First-principles data

r2SCAN+rVV10 predicts that LaAgBi2 (space group P4/nmm) has a shear modulus of 28 GPa and a Young's modulus of 74 GPa.
r2SCAN predicts that alpha-zinc molybdate has a shear modulus of 28 GPa and a Young's modulus of 73 GPa.
r2SCAN+rVV10 predicts that Ca2Cu3Zn2 (space group Cmcm) has a shear modulus of 25 GPa and a Young's modulus of 66 GPa.
r2SCAN+rVV10 gives La2Rh4SnSb3 (space group P-4m2) a shear modulus of 42 GPa and a Young's modulus of 115 GPa.
r2SCAN+rVV10 predicts that SrAg2SiSe4 (space group I222) has a shear modulus of 17 GPa and a Young's modulus of 46 GPa.
r2SCAN predicts that Pd3P (space group Pnma) has a shear modulus of 36 GPa and a Young's modulus of 101 GPa.
PBEsol predicts that TaSn2 (space group Fddd) has a shear modulus of 56 GPa and a Young's modulus of 144 GPa.
r2SCAN gives Ti3PdAl4 (space group P4/mmm) a shear modulus of 71 GPa and a Young's modulus of 181 GPa.
r2SCAN gives Ag4Bi2O5 (space group Pnna) a shear modulus of 18 GPa and a Young's modulus of 48 GPa.
r2SCAN gives OsIrAl2 (space group Fm-3m) a shear modulus of 142 GPa and a Young's modulus of 360 GPa.
r2SCAN gives Zn4Al (space group R-3m) a shear modulus of 17 GPa and a Young's modulus of 49 GPa.
r2SCAN predicts that CoNb3S6 (space group P6_322) has a shear modulus of 62 GPa and a Young's modulus of 151 GPa.
r2SCAN predicts that AlSiTe3 (space group P-31m) has a shear modulus of 14 GPa and a Young's modulus of 34 GPa.
PBEsol gives Y3C2 (space group Fddd) a shear modulus of 58 GPa and a Young's modulus of 140 GPa.
r2SCAN predicts that Sc8N5 (space group R-3m) has a shear modulus of 70 GPa and a Young's modulus of 177 GPa.
r2SCAN predicts that SrPt5Si2 (space group Immm) has a shear modulus of 71 GPa and a Young's modulus of 185 GPa.
r2SCAN gives Hf4MnN2 (space group Cmcm) a shear modulus of 124 GPa and a Young's modulus of 301 GPa.
r2SCAN predicts that Ti2Nb3Mo4 (space group I4/mmm) has a shear modulus of 21 GPa and a Young's modulus of 61 GPa.
r2SCAN gives hafnium monosilicide (space group Cmcm) a shear modulus of 102 GPa and a Young's modulus of 253 GPa.
r2SCAN predicts that Y3Si4 (space group Immm) has a shear modulus of 65 GPa and a Young's modulus of 160 GPa.
r2SCAN+rVV10 predicts that InGeS3 (space group P-31m) has a shear modulus of 19 GPa and a Young's modulus of 49 GPa.
r2SCAN+rVV10 predicts that Sr5Mo2N7 (space group P-1) has a shear modulus of 36 GPa and a Young's modulus of 92 GPa.
r2SCAN gives nickel silicate hydroxide (space group P31m) a shear modulus of 33 GPa and a Young's modulus of 85 GPa.
r2SCAN+rVV10 gives HgSb2 (space group P-3m1) a shear modulus of 17 GPa and a Young's modulus of 43 GPa.
r2SCAN+rVV10 predicts that BaHf4Se8 (space group R-3m) has a shear modulus of 25 GPa and a Young's modulus of 61 GPa.
r2SCAN predicts that Sr2ZnP2 (space group Ibam) has a shear modulus of 30 GPa and a Young's modulus of 77 GPa.
r2SCAN predicts that scandium dioxide (space group C2/m) has a shear modulus of 95 GPa and a Young's modulus of 244 GPa.
r2SCAN gives PdAu (space group I4_1/amd) a shear modulus of 47 GPa and a Young's modulus of 129 GPa.
r2SCAN gives ScRh4In3 (space group I4/mmm) a shear modulus of 62 GPa and a Young's modulus of 166 GPa.
r2SCAN predicts that Y3ZrO (space group Pm-3m) has a shear modulus of 40 GPa and a Young's modulus of 102 GPa.
PBEsol gives Zr5Ge3 (space group P6_3/mcm) a shear modulus of 81 GPa and a Young's modulus of 202 GPa.
r2SCAN predicts that LiTi7Al24 (space group P4/mmm) has a shear modulus of 90 GPa and a Young's modulus of 211 GPa.